CrPSe2S2 in C2/m by r²SCAN+rVV10 => energy above hull 0.0 meV/atom, cohesive energy 3.67 eV/atom, density 3.85 g/cm³
Ba4Au in Cm by r2SCAN => plasma frequency 1.78 eV, rms Fermi velocity 2.81 ×10⁵ m/s, resistivity times mean free path 46.8 ×10⁻¹⁶ Ω m², lowest plasma frequency 1.41 eV, highest plasma frequency 2.10 eV, resistivity times mean free path along best axis 33.9 ×10⁻¹⁶ Ω m²
tetragonal La$_{2}$Pt$_{3}$Al$_{4}$Sn in P$\bar{4}$m2, tetragonal by r2SCAN => theoretical band gap with spin-orbit coupling 0.00 eV
orthorhombic La$_{2}$ScZrPt$_{2}$ in Ibam, orthorhombic by r2SCAN => colour CIELAB (L*) 78, colour CIELAB (a*) -3, colour CIELAB (b*) 7, colour CIELAB (C*) 8
rhombohedral TiS$_{2}$ in R$\bar{3}$m, rhombohedral by r²SCAN+rVV10 => mean Bader basin volume (Ti) 8.6 Å³, mean Bader basin volume (S) 25.1 Å³
tetragonal Na$_{2}$Mg$_{2}$BiP in P4mm, tetragonal by r2SCAN => nearest neighbours (Mg–P) 2.66 Å, nearest neighbours (Mg–Bi) 2.90 Å, nearest neighbours (Na–P) 3.03 Å, nearest neighbours (Na–Bi) 3.09 Å
orthorhombic SiSeS in Cmmm, orthorhombic by r²SCAN+rVV10 => elastic constant (C11) 18.7 GPa, elastic constant (C12) 12.4 GPa, elastic constant (C13) 5.3 GPa, elastic constant (C22) 15.8 GPa, elastic constant (C23) 3.0 GPa, elastic constant (C33) 144 GPa
Ta3AsP6O24 in R3 by r2SCAN => energy of formation -2.52 eV per atom